Calculated properties

Mg3RhIn3 [P63/mmc] by r²SCAN -> DOS at EF 0.37 per eV per atom
Sr5YIn6 [Immm] by r²SCAN -> DOS at EF 0.46 per eV per atom
platinum boride Pt₅B [P2₁/c, #14] by r²SCAN -> DOS at EF 0.70 per eV per atom
intermetallic Sc₈CuGa₂ [C2/m, #12] by r²SCAN -> DOS at EF 0.65 per eV per atom
intermetallic ScIr₂Ga₄ [R3̄m, #166] by r²SCAN -> DOS at EF 0.42 per eV per atom
intermetallic LaVSn₃ [P6₃/mmc, #194] by r²SCAN -> DOS at EF 0.064 per eV per atom
barium silver selenide BaAg₆Se₄ [P6̄m2, #187] by r²SCAN -> DOS at EF 0.019 per eV per atom
La2CuSbS6 [P21/c] by r²SCAN -> DOS at EF 0.047 per eV per atom
C16 Zr₂Ni by r²SCAN -> DOS at EF 0.94 per eV per atom
nickel aluminum germanide Ni₁₂AlGe₃ [P4/mmm, #123] by r²SCAN -> DOS at EF 0.55 per eV per atom
niobium telluride NbTe₄ [P4/mcc, #124] by r²SCAN+rVV10 -> DOS at EF 0.29 per eV per atom
YRhCu2 [I4/mmm] by r²SCAN -> DOS at EF 0.25 per eV per atom